First-principles data

1. In6N2P3As in P3m1, #156: PET-MAD-S 1.6 (machine-learned potential) second-order elastic constant C44 28.93 GPa, isotropic Poisson ratio (VRH) 0.310, empirically predicted hardness HV 5.040 GPa, longitudinal sound speed in the polycrystalline material 4.711 km s⁻¹, polycrystalline transverse sound velocity 2.472 km s⁻¹, Debye temperature ΘD from the average sound velocity 291.9 K
2. Fe3GaSn2 in P6/mmm: MACE-MPA-0 (machine-learned potential) second-order elastic constant C44 49.91 GPa, isotropic Poisson ratio (VRH) 0.275, longitudinal sound speed in the polycrystalline material 4.839 km s⁻¹, polycrystalline transverse sound velocity 2.696 km s⁻¹, Debye temperature ΘD from the average sound velocity 347.5 K